Computed values

[r²SCAN] 4H-SiC [P63mc], Sn on C's site, 4H polytype, hexagonal (h) C site, neutral: distance of the tin atom from its nominal lattice position = 0.01 Å
[r²SCAN] monoclinic ZrO2 [P21/c], Sn on Zr's site, neutral: distance of the tin atom from its nominal lattice position = 0.07 Å